| Formula | Symmetry | Case | Method | Result |
|---|---|---|---|---|
| TaNbMoP₃ | Cm, No. 8 | (010)-oriented surface, slab thickness = 4.9 Å | DFT-r2SCAN | DOS within ~0.2 eV of EF 0.400 states/eV per atom |
| SrGa₂Si₂ | P3̄m1, No. 164 | (112̄0)-oriented surface, slab thickness = 6.3 Å | MS-PBEl | workfunction 3.6 eV |